DFT results

potassium lithium thallium fluoride KLi2TlF6 [R3, no. 146] by r²SCAN + SOC → valence spin splitting 3 meV, conduction spin splitting 0.00 meV
YScAs [I4/mmm] by r2SCAN → nearest neighbours (Sc–As) 2.90 Å, nearest neighbours (Y–As) 3.02 Å
copper manganese chromium sulfide Cu2MnCr3S8 [Pmna, no. 53] by r2SCAN → electrons per atom (filled shells, Cu 3d) 9.6, band centre from the Fermi level (filled shells, Cu 3d) -2.31 eV, electrons per atom (filled shells, Mn 3d) 5.3, band centre from the Fermi level (filled shells, Mn 3d) -3.64 eV, electrons per atom (filled shells, Cr 3d) 4.7, band centre from the Fermi level (filled shells, Cr 3d) -2.34 eV
Zn2(SeO3)Cl2 [P21/c] by r²SCAN+rVV10 → mean Bader charge (Zn) 1.32 e, mean Bader charge (Se) 2.10 e, mean Bader charge (Cl) -0.63 e, mean Bader charge (O) -1.16 e
intermetallic MgHfRuPt [F-43m, no. 216] by r2SCAN → states at Fermi level with spin-orbit coupling 0.07 per eV per atom, cohesive energy with spin-orbit coupling 5.56 eV/atom
intermetallic Sc3Pd2Au2 [C2/m, no. 12] by r2SCAN → states at the Fermi level 0.66 per eV per atom
intermetallic Co7Zn [Fm-3m, no. 225] by r2SCAN → nearest neighbours (Co–Co) 2.51 Å, nearest neighbours (Co–Zn) 2.51 Å
palladium antimonide PdSb3 [Im-3, no. 204] by r²SCAN+rVV10 → states at Fermi level with spin-orbit coupling 0.55 per eV per atom